With DFT-PBEsol, we obtain for Al₃GaInN₅ (space group Imm2) a frequency of the lowest Γ-point optical mode (negative values denote imaginary frequencies) of 77.95 cm⁻¹, a mean high-frequency relative permittivity of 6.540 and a direction-averaged n(0) of 2.557.

With HSE06+D3, we obtain for CuC₂NH₂I (space group P1̄) a calculated bandgap energy of 1.94 eV.